formula, symmetry, method, remark, result
La2PtGa7, P-4m2, r2SCAN meta-GGA, -, number of 4s electrons per gallium atom in filled states 1.0; centroid of the occupied Ga 4s PDOS (EF = 0) -6.98 eV; number of 4p electrons per gallium atom in filled states 2.1; centroid of the occupied Ga 4p PDOS (EF = 0) -3.61 eV
Cr1 Ru1 Zn1, I4mm, r2SCAN meta-GGA, -, plasma frequency ωp 2.41 eV; rms electron group velocity at EF 3.02 ×10⁵ m/s; ρλ 28.2 ×10⁻¹⁶ Ω m²; smallest principal plasma frequency 0.76 eV; ħω_p (max) 2.90 eV; figure of merit ρλ along the optimal transport axis 19.8 ×10⁻¹⁶ Ω m²
In2 Pd3, P6₃/mmc, r2SCAN meta-GGA, -, real part of the dielectric constant at a wavelength of 633 nm -12; imaginary permittivity ε″ at 633 nm 20
Al3 Co1 Sc8, P6₃mc, r2SCAN meta-GGA, "metallic, and in good metals electrons carry most of the heat", bulk-to-shear modulus ratio 1.47; longitudinal wave velocity 6.38 km/s; transverse wave speed cT 3.81 km/s; mean sound speed 4.22 km/s; characteristic Debye temperature Θ 458 K; theoretical minimum κL 1.0 W/m·K